First-principles data

According to r²SCAN, an O atom (bonded to 2 In and 1 Ga; 3.01 Å from the defect) at an O vacancy (charge 0; the missing O was bonded to 1 In and 2 Ga; nearest metals Ga at 1.6 Å, Ga at 1.7 Å, In at 2.0 Å, Ga at 3.0 Å and Ga at 3.3 Å) in amorphous In-Ga-Zn-O (In:Ga:Zn = 1:4:1) (remark: such values missed their lab check; a learned potential made the glass) has a quadrupole coupling C_Q of ¹⁷O of 4.33 MHz and a field-gradient asymmetry η of 0.58.
According to rev-vdW-DF2, Hf(HCl)NCl adsorbed on Hf/N-terminated HfN(100) (remark: the program warned about an electronic state) has a shortest bond from adsorbate Hf to surface N of 2.12 Å, a shortest bond from adsorbate Hf to surface Hf of 2.98 Å, a shortest bond from adsorbate Cl to surface Hf of 2.65 Å, a shortest bond from adsorbate N to surface Hf of 1.96 Å, a longest Hf-Cl bond length within the adsorbate of 2.79 Å and a Cl-H bond length within the adsorbate of 1.30 Å.
At the HSE06 on r²SCAN+rVV10 geometries level, a 4-layer stack of InSe in AbbA BccB CaaC AbbA stacking (sites lettered from the bottom, anions in capitals) (remark: not checked against measurements) shows a valence band maximum relative to the vacuum above (at 0.11 of the way from Γ to K) of -5.925 eV, a share of the valence band maximum on layer 1 from the bottom of 15 %, a share of the valence band maximum on layer 2 from the bottom of 36 %, a share of the valence band maximum on layer 3 from the bottom of 35 %, a share of the valence band maximum on layer 4 from the bottom of 14 % and a conduction band minimum relative to the vacuum above (at Γ) of -4.420 eV.
According to r²SCAN on r²SCAN+rVV10 geometries, a C atom (bonded to 3 H and 2 Al; one of 2 alike) of gaseous trimethylaluminium dimer (Al2Me6) (gas phase, single molecule) has a Bader charge of C (ground state) of -0.84 e and a Bader charge of C (with the core hole, counting its charge) of -1.45 e.
According to ωB97M-V/SMD//B3LYP-D4, the intermediate species in Ge–Si bond rupture via F⁻ attack on GeH(SiH3)(OH)-SiH3 (a molecular model of SiGe) in aqueous medium (3 further explicit waters, etchant at 1 mol/L, direct path with no adduct; at this point: with the bond broken and a new group on the center) has an intrinsic atomic orbital charge on the central Ge of 1.04 e, an intrinsic atomic orbital charge on the leaving Si of -0.28 e and a Ge-F Wiberg bond order (new bond) of 0.56.
According to PBEsol ΔSCF on r²SCAN+rVV10 geometries, a C atom (in C2H5; bonded to 2 H and C, and to Si of the surface) of reacted AlEt3 (split into C4H10Al (on O) and C2H5 (on Si)) on dried amorphous SiO2, with strained, exposed Si and 1.4 free OH per nm² (coverage 0.69 per nm²) (remark: not checked against measurements; one small patch, and a learned potential made the glass; the surface is metastable, as it has a lower form; other products may be lower) has a core-level C 1s binding-energy shift (relative to C bonded to 2 H, C and Al in gaseous AlEt3) of 0.86 eV.
At the HSE06 on r²SCAN geometries level, an O atom (bonded to 2 In and 1 Ga; 3.95 Å from the defect) at an O vacancy (charge 0; the missing O was bonded to 3 In and 1 Zn; nearest metals In at 1.7 Å, Zn at 2.0 Å, In at 2.5 Å, In at 2.9 Å and In at 2.9 Å) in InGaZnO4 in a low-density amorphous state at 5.53 g/cm³ (remark: such values missed their lab check; a learned potential made the glass) shows a quadrupole coupling C_Q of ¹⁷O of 5.29 MHz.
According to r²SCAN, C migration by the vacancy mechanism in diamond cubic Si (space group Fd-3m) (path: the lowest for long-range travel, on Si's site, paired with a vacancy of Si, charge -1) (remark: a rival form or path lies close; this method missed its lab check) has a lowest principal value of the saddle's elastic dipole less the ground state's orientation average (positive if it expands the crystal) of -26.4 eV, a middle principal value of the saddle's elastic dipole less the ground state's orientation average (positive if it expands the crystal) of 0.1 eV and a highest principal value of the saddle's elastic dipole less the ground state's orientation average (positive if it expands the crystal) of 13.6 eV.
According to B2GP-PLYP-D3(BJ)//ωB97X-D3(BJ), the gas-phase ion-pair formation e⁻ + NbO2Br → NbOBr⁺ + O⁻ + e⁻ (remark: not checked against measurements) has a thermochemical threshold energy at 0 K of 13.22 eV.
According to rev-vdW-DF2, CHCHCHCHC on Ir(111) (remark: this method missed its lab check) has a formation energy (against CH4(g) and H2(g)) of 4.00 eV.
At the PBEsol level, BaZrO3 perovskite ((001) film at +3% biaxial strain, space group Ima2, pseudocubic axes a ≤ b, single domain at 0 K and fixed strain) (remark: not checked against measurements; functionals disagree on how polar it is; the cell is polar, so this may be a frozen ferroelectric's response) shows a mean static permittivity of 130, a static permittivity normal to the film of 40.6, a static permittivity along a of 175, a static permittivity along b of 175 and a static permittivity along c of 40.6.
According to B3LYP-D4/C-PCM, HF-assisted hydrolysis of the Si–Ge bond in the SiGe cluster model Si(GeH3)(OH)2-GeH3 in aqueous solution (1 M etchant, +3 explicit H2O, direct reaction, no adduct formed) (remark: this method missed its lab check; ωB97M-V's barriers for Ge and SiGe are far above those from measured etch rates) has a Gibbs energy rise at 25 °C (between the two points that set ωB97M-V's barrier) of 92.0 kJ/mol.
At the HSE06 level, a substitutional gallium impurity at the indium site (Ga_In) in bixbyite In2O3 (space group Ia-3) (charge +1, spin 1/2, on the In site with 6 O at a mean 2.18 Å, about C1 symmetry, nucleus: In with 6 O at 2.11 to 2.34 Å, 2.34 Å from the atom with the most spin) shows a quadrupole coupling eQVzz/h of ¹¹⁵In of 202 MHz, a field-gradient asymmetry η of 0.55, a net spin on the atom (in its Voronoi cell) of -0.005 electrons, a net s spin on the atom (in its PAW sphere) of -0.002 electrons, a net p spin on the atom (in its PAW sphere) of -0.004 electrons and a net d spin on the atom (in its PAW sphere) of -0.001 electrons.
According to optB88-vdW on rev-vdW-DF2 geometries, an ordered monolayer of the carboxylic acid C9H18O2 (R-COOH → RCOO* + ½ H2, R = octyl) on clean Ag(111) single-crystal surface (molecules packed at 3.97 per nm², 2 to a cell) (remark: not checked against measurements; noisy by about 0.05 eV) has a work function of the uncoated surface of 4.81 eV.
According to r²SCAN with HSE06 band edges, Ge on Ta's site in ferroelectric LiTaO3 (space group R3c) (in the growth that favours it most, with chemical potentials relative to the elements of -3.27 eV for Ge and -8.33 eV for Ta) (remark: not checked against measurements) has a formation energy with Fermi level at valence band top (charge +3) of -1.03 eV, a formation energy with Fermi level at valence band top (charge +2) of 0.11 eV, a formation energy with Fermi level at valence band top (charge +1) of 1.37 eV, a formation energy with Fermi level at valence band top (charge 0) of 2.40 eV, a formation energy with Fermi level at valence band top (charge -1) of 3.49 eV and a formation energy with Fermi level at valence band top (charge -3) of 13.62 eV.
According to rev-vdW-DF2, AlF3 on the Al/Ni-terminated (110) surface of NiAl has a zero-point energy change on adsorption of 0.02 eV, a net Bader charge on the adsorbate of -0.40 e, a work function change on adsorption (one adsorbate per 0.94 nm²) of 0.64 eV and a highest harmonic wavenumber of the adsorbate of 834 cm-1.